Simulation summary

AlIn<sub>3</sub>Sc<sub>2</sub>N<sub>6</sub> [P3m1, No. 156]; HSE03; calculated bandgap 1.92 eV
WGeO4 [P4/mmm], at 3 GPa; LAK; calculated bandgap 0.00 eV
C<sub>4</sub>H<sub>7</sub>I<sub>2</sub>NTe<sub>2</sub> [Cc, No. 9], +1.2% [001] uniaxial strain; GGA-PBEsol; calculated bandgap 1.64 eV
PuSbTe [P4/nmm]; PBEsol+SOC; calculated bandgap 0.00 eV
GaAlN<sub>2</sub> [P-3m1, No. 164]; HSE06; calculated bandgap 3.14 eV
ZrTa3Pt2Ge4 [Cm], -1% uniaxial strain along [001]; HSE12+SOC; calculated bandgap 0.00 eV
WTaSi<sub>2</sub>C<sub>4</sub> [P3m1, No. 156]; SCAN; calculated bandgap 0.00 eV
MoW<sub>5</sub>N<sub>6</sub> [P3m1, No. 156], -1% biaxial strain parallel to (0001); HSE06; calculated bandgap 0.00 eV
Pb<sub>4</sub>Ge<sub>3</sub>Sn [Cmm2, No. 35]; HSEsol; calculated bandgap 0.00 eV
Zn5In2S8 [I-4m2], +1.6% uniaxial strain along [110]; PBEsol0; calculated bandgap 3.14 eV [experiment: unstrained Zn5In2S8 (hexagonal): band gap 2.84 eV]
Ge<sub>2</sub>Bi<sub>2</sub>Se<sub>5</sub>, two-dimensional (2D) nanosheet; HSE06; calculated bandgap 1.08 eV
C<sub>8</sub>H<sub>9</sub>N<sub>3</sub>O<sub>2</sub>S<sub>2</sub> [P-1, No. 2]; HSE06+D3(BJ); calculated bandgap 3.57 eV
NiIr<sub>2</sub> [P-3m1, No. 164], +0.75% biaxial strain parallel to (11-20); HSE12s; calculated bandgap 0.00 eV
double perovskite InKCs<sub>2</sub>F<sub>6</sub>; LDA+U; calculated bandgap 5.47 eV
Al<sub>4</sub>RuPt<sub>2</sub> [R3m, No. 160], constrained to the Ni<sub>2</sub>RuAl<sub>4</sub> lattice; r²SCAN; calculated bandgap 0.00 eV
ZnSnBeSe<sub>3</sub> [P3m1, No. 156]; HSE06; calculated bandgap 1.24 eV